Calculations on WMoGe2Si2 in P4mm (-0.5% uniaxial strain along [110]) with PET-OMat-S (machine-learned potential) yield a volume per atom of 14.4 Å^3/atom.
With PBE+U, we obtain for La4AgCoO8 in Cmmm a largest local magnetic moment (spin contribution) of 2.150 μB.
Calculations on cubic Al2Mo in Fm-3m, no. 225 with PBEsol (remark: doubtful) yield a net magnetization of 0.20 μB/atom.
Calculations on monoclinic In8P6AsSb in Cm, no. 8 (+2.25% shear strain between [001] and [010]) with PBE yield an average distance from each atom to its closest neighbor of 2.599 Å, a minimum first-shell distance around In of 2.551 Å and a longest center-to-vertex distance in the In coordination polyhedron of 2.814 Å.
With SevenNet-0 (machine-learned potential), we obtain for monoclinic In2GeHfO7 in Cm, no. 8 a B_0 of 111 GPa.
Calculations on a nanosheet of CuAuO4Br2 with HSE06 yield an ionization energy of 7.44 eV.
With r2SCAN, we obtain for orthorhombic Sn2Ni2TiHf in Pmn21, no. 31 (+4.5% biaxial strain in the (100) plane) a computed band gap of 0.16 eV.
Calculations on orthorhombic SnSi2O6 in C222, no. 21 with HSE06@PBE yield a computed band gap of 4.99 eV.